Within DFT (r2SCAN), a B-for-P substitution (next to 4 Sc, 4 Ti and 1 Zr) in ScZrTi2P2 in No. 107 (1 out of 10) is found to have a substitution energy E_sub of 3.08 eV.